First-principles data

PBE gives ordered Cd$_{0.5}$Hg$_{0.5}$S$_{0.5}$Te$_{0.5}$ [P2, no. 3] ((100) plane strained biaxially by +3%) a lattice constant a of 7.612 Å, a lattice constant b of 4.473 Å, a lattice constant c of 10.33 Å, a density of 6.698 g/cm³, a mean distance to the nearest neighbour of 2.650 Å and a shortest distance from Cd to its first shell of neighbours of 2.548 Å. LDA predicts that 1T-TaS2 [P-3m1] (remark: doubtful: it includes the strain energy of another functional's geometry) has an energy relative to the trigonal prismatic (2H) structure of 22.01 meV/atom.